Computed values

With LAK on r²SCAN geometries, we obtain for an O atom (bonded to 1 Ga and 3 Zn; 3.15 Å from the defect) at an O vacancy (charge +2; the missing O was bonded to 1 Ga and 3 Zn; nearest metals Zn at 2.0 Å, Zn at 2.3 Å, Zn at 2.5 Å, Ga at 3.2 Å and Ga at 3.2 Å) in amorphous Ga-Zn oxide (Ga:Zn = 1:1) (remark: such values missed their lab check; a learned potential made the glass; includes a lasting rearrangement of the glass) a nuclear quadrupole coupling constant C_Q of ¹⁷O of -2.15 MHz.
With LAK on r²SCAN geometries, we obtain for a Ga atom (bonded to 4 O at 1.81 to 1.89 Å) (the lower in coupling of 2 such) in amorphous ternary oxide containing gallium and zinc in a mole ratio of 1 to 2 (pristine structure from quench run 1) (remark: such values missed their lab check; a learned potential made the glass; the sign means little, as η is near 1) a ⁷¹Ga QCC (C_Q) of 9.8 MHz.
Calculations on Hf(OiPr)4 adsorbed on amorphous Al2O3 with 7.2 OH per nm² (molecularly adsorbed at 0.45 per nm²) with RPBE-D3//r²SCAN+rVV10 (remark: not checked against measurements; one small patch, and a learned potential made the glass; counts from the monomer, though the vapour can be largely dimers; the surface is metastable, as it has a lower form) yield an E_slab+ads − E_slab − E_ads,free of -2.14 eV.
With transition-state theory on r²SCAN+rVV10, we obtain for the reaction [S]* + MoO2Cl2 → Cl* + [S]MoO2Cl* at a full inhibitor layer of hexanethiol (bound by HexSH → C6H13* + S* + ½ H2; 2.6 per nm²) on bare Mo(110) (1.54 nm² cell, gas at 10 Pa) (remark: not checked against measurements; from a constrained structure, not a true saddle; with estimated vibrations) a log₁₀ of the Arrhenius prefactor for the surface reaction starting from the adsorbed state, in s⁻¹, at 400 °C of 13.2 and a log k (base 10, k in s⁻¹) for the surface reaction from the adsorbed state at 400 °C of 9.6.
With harmonic transition-state theory on rev-vdW-DF2, we obtain for the reaction of adsorbed Al(N(CH3)2)3 with adsorbed CoCl2 to give adsorbed Al(N(CH3)2)3Cl and CoCl on the Al/Co-terminated (110) surface of CoAl (remark: this method missed its lab check on barriers; the barrier may be far too high, as the path may not begin at the reactant's lowest pose) a log10 of the forward rate constant in s⁻¹ at 200 °C, per site at unit coverages of -1.9, a log10 of the forward rate constant in s⁻¹ at 300 °C, per site at unit coverages of 0.5 and a log10 of the forward rate constant in s⁻¹ at 400 °C, per site at unit coverages of 2.3.
Calculations on Au on C's site in 4H-SiC in P63mc (4H polytype, hexagonal (h) C site, charge +3, no free-carrier scattering, 1e20 defects/cm³, averaged over directions) with PBEsol (partly with r²SCAN force constants) + T-matrix and Boltzmann transport (remark: the same calculation in r2SCAN missed its lab check on dopants that give free carriers; the defect's scattering is probably a little low; from a small supercell, whose images affect the defect strongly) yield a phonon heat conductivity at a temperature of 200 K of 151 W m⁻¹ K⁻¹, a phonon heat conductivity at a temperature of 400 K of 104 W m⁻¹ K⁻¹ and a phonon heat conductivity at a temperature of 600 K of 79.6 W m⁻¹ K⁻¹.
Calculations on the reaction CH2* + O* → CH* + OH* on Co(0001) with optB88-vdW//rev-vdW-DF2 (remark: not checked against measurements) yield a reaction energy with each species adsorbed separately of -0.08 eV.
With r²SCAN+rVV10//rev-vdW-DF2, we obtain for the elementary step SiH2CH3* + * → SiHCH3* + H* on TaSi2(10-12) with Si termination (remark: the same calculation in rev-vdW-DF2 missed its lab check; further bonds break past the saddle) a barrier height from the adsorbed reactant to the transition state of 0.05 eV.
With LDA, we obtain for wurtzite ZnO doped with 25% Be on the cation sites ((0001) epitaxial film, -2% biaxial strain, alloy modeled by one Zn36Be12O48 SQS) (remark: not checked against measurements) an ε⊥(0) relative to c at fixed strain of 8.34 and a static k value along c at fixed strain of 9.40.
With PBEsol, we obtain for a 2-atom W cluster on β-Si3N4(10-10) with 4.5 NH2 and 4.5 NH per nm² (unreacted with the surface) (remark: the same calculation in r2SCAN+rVV10 missed its lab check; may include a change of the surface itself) an energy of the heaped or upright form less the flat-lying form of -0.36 eV.
With PBEsol on HSE06 geometries, we obtain for interstitial iron in zinc-blende Si0.5Ge0.5 in F-43m (ordered alloy, q = +1, S = 3/2, approximately C_3v symmetry) a total iron spin population of 2.16 electrons, a total germanium spin population of 0.34 electrons and a total silicon spin population of 0.51 electrons.
With LAK, we obtain for Al on Hf's site in a stack of amorphous HfO2 between TaN(001) electrodes (2.4 Å from the electrode's outer plane at interface 1, at a site bonded to 1 N + 6 O, 8.0×10¹³ per cm²) (remark: one site in one model; includes another atom's leaving its site; includes a wider rearrangement of the stack; not checked against measurements) a formation energy at the Fermi level of the electrode, with fcc Al and hcp Hf as reservoirs of 0.00 eV.
Calculations on interstitial H next to interstitial O in cubic Y2O3 in Ia-3 (in its lowest form at each charge) with DD-r²SCAN (remark: not checked against measurements) yield a relaxation volume at charge -1, Fermi level at the top of the valence band of 9.2 Å^3, a relaxation volume in charge state -1 with the Fermi level at the conduction band minimum of 4.6 Å^3, a minimum dE_f/dε over defect orientations for biaxial tensile strain in the (001) plane, q = -1, EF at the VBM of -145 meV/%, a (dE_f/dε_∥)_max over orientations, (001) biaxial strain, tension positive, q = -1, EF = E_VBM of -51 meV/%, a rate of change of the formation energy with uniaxial-stress tensile strain along [110], q = -1, Fermi energy at the valence band edge, lowest value over orientations of -108 meV/% and an upper limit over orientations of the formation energy vs. tensile strain slope, uniaxial stress along [110], charge -1, Fermi energy at the valence band edge of -9 meV/%.
With r²SCAN with semicore states, we obtain for an O atom (bonded to 2 In and 2 Zn at 2.01 to 2.31 Å) in amorphous In-Zn oxide (In:Zn = 1:1) (defect-free, quenched sample 3) (remark: such values missed their lab check; a learned potential made the glass) a nuclear quadrupole coupling constant C_Q of ¹⁷O of -1.75 MHz.
With optB88-vdW//r²SCAN+rVV10, we obtain for the reaction C11H19O2* + H2O → Hthd + OH* at a full inhibitor layer of 2,2,6,6-tetramethyl-3,5-heptanedione (enol) (bound by Hthd → C11H19O2* + ½ H2; 1.3 per nm²) on bare W(110) (1.48 nm² cell) (remark: r2SCAN+rVV10 missed its lab check on layers' densities and losses; a higher saddle may lie on the way) an activation barrier from the adsorbed state of 0.59 eV and a saddle-point energy relative to the isolated reactants of 0.02 eV.
With PBEsol, we obtain for interstitial B at the Σ3 (112)[1-10] symmetric tilt grain boundary in L12 Al3Sc (area per solute atom of 1.64 nm²) (remark: not checked against measurements; the cut leaves faces that lie above the crystal's plain ones) a solute-induced change in the work of separation per solute atom in the Rice-Wang model, solute staying where cleavage leaves it (negative = embrittling) of 0.33 eV.